Computed values

1. Si(100)-(2×1), with one H on each dimer atom, then modified (H replaced by I: 1.7 per nm²), recoil ejection of I from the surface, kick along the outward normal to the I atom, which has 1 I-Si bond to the surface and is outermost, 1.18 nm² cell at 0 K: r²SCAN molecular dynamics (remark: this method missed its lab check on differences between elements' cohesive energies) threshold recoil energy Eth 4.15 eV, recoil threshold energy normalised by the frozen-atom removal energy 1.35
2. hydroxylated m-ZrO2(001), 7.5 OH nm⁻² in bridging sites, recoil ejection of H from the surface, kick along the outward normal to the H atom, which has 1 H-O bond to the surface and is outermost, 1.07 nm² cell at 0 K: r²SCAN molecular dynamics (remark: not checked against measurements; a weaker kick sends it skimming sideways, and might free it in the end) threshold recoil energy Eth 6.37 eV, recoil threshold energy normalised by the frozen-atom removal energy 1.24
3. rearranged form of fluorinated wurtzite ZnO(10-10), with F, recoil ejection of ZnF from the surface, kick along the outward normal to the group ZnF as a whole with ligands that it shared with its neighbours, which has 3 Zn-F, 1 Zn-O and 1 F-Zn bonds to the surface and whose Zn lies 1.34 Å below the highest atom, 1.34 nm² cell at 0 K: r²SCAN molecular dynamics (remark: not checked against measurements; may be off, as the trajectory didn't conserve energy well; it passes close to another atom; the threshold for a recoil of one of its atoms alone could be quite different) recoil ejection threshold for Zn leaving as ZnF2 6.03 eV
4. initially bare cubic TaN(100), then modified (N replaced by 3 Cl: 2.6 per nm²), recoil ejection of Cl from the surface, kick along the outward normal to the Cl atom, which has 1 Cl-Ta bond to the surface and is outermost, 0.77 nm² cell at 0 K: r²SCAN molecular dynamics (remark: not checked against measurements; r2SCAN probably overstates the slab's magnetism) threshold recoil energy Eth 4.35 eV, recoil threshold energy normalised by the frozen-atom removal energy 0.99
5. aminated m-HfO2(001) surface, with 3.8 nm⁻² bridging NH2 and 3.8 nm⁻² bridging OH, recoil ejection of H from the surface, kick along the outward normal to the H atom, which has 1 H-N bond to the surface and is outermost, 1.06 nm² cell at 0 K: r²SCAN molecular dynamics (remark: not checked against measurements) threshold recoil energy Eth 5.41 eV, recoil threshold energy normalised by the frozen-atom removal energy 1.06
6. bare bixbyite In2O3(111), recoil ejection of O from the surface, kick along the outward normal to the O atom, which has 3 O-In bonds to the surface and is outermost, 1.78 nm² cell at 0 K: r²SCAN molecular dynamics (remark: not checked against measurements; not converged with the k-mesh) threshold recoil energy Eth 6.38 eV, recoil threshold energy normalised by the frozen-atom removal energy 1.07
7. clean TiN(100) after replacing N with 2 O at 5.6 nm⁻², recoil ejection of TiO from the surface, kick along the outward normal to the group TiO as a whole with ligands that it shared with its neighbours, which has 1 Ti-N, 3 Ti-O and 1 O-Ti bonds to the surface and whose Ti is outermost, 0.71 nm² cell at 0 K: r²SCAN molecular dynamics (remark: not checked against measurements; the threshold for a recoil of one of its atoms alone could be quite different) threshold recoil energy Eth 13.1 eV, recoil threshold energy normalised by the frozen-atom removal energy 1.02
8. clean rutile GeO2(110) surface, recoil ejection of Ge from the surface, kick along the outward normal to the Ge atom, which has 6 Ge-O bonds to the surface and lies 1.09 Å below the highest atom, 1.07 nm² cell at 0 K: r²SCAN molecular dynamics (remark: not checked against measurements; may be off, as the trajectory didn't conserve energy well; it passes close to another atom) recoil ejection threshold for Ge leaving as GeO2 8.97 eV
9. α-quartz SiO2 (0001) face, 9.7 geminal silanols per square nanometre, after adding 4.2 HCl units per square nanometre, recoil ejection of Cl from the surface, kick along the outward normal to the Cl atom, which has no covalent bonds to the surface and lies 1.03 Å below the highest atom, 1.44 nm² cell at 0 K: r²SCAN molecular dynamics (remark: not checked against measurements; it's an ion on the surface but leaves neutral, so this includes moving an electron; may be off, as the trajectory didn't conserve energy well) recoil ejection threshold for Cl leaving as HCl 2.04 eV
10. monolayer MoS2 with an areal density of 1.4 nm⁻² of F substituted on the S sublattice, recoil ejection of F from the surface, kick along the outward normal to the F atom, which has 3 F-Mo bonds to the surface and lies 0.27 Å below the highest atom, 1.40 nm² cell at 0 K: r²SCAN molecular dynamics (remark: not checked against measurements; the fragment may still share charge with the slab where its flight was stopped) threshold recoil energy Eth 4.90 eV, recoil threshold energy normalised by the frozen-atom removal energy 1.08
11. initially bare Mo(100), then modified (added S: 2.5 per nm²), recoil ejection of Mo from the surface, kick along the outward normal to the Mo atom, which has 9 Mo-Mo and 1 Mo-S bonds to the surface and lies 0.98 Å below the highest atom, 0.79 nm² cell at 0 K: r²SCAN molecular dynamics (remark: this method missed its lab check on differences between elements' cohesive energies) threshold recoil energy Eth 6.86 eV, recoil threshold energy normalised by the frozen-atom removal energy 1.04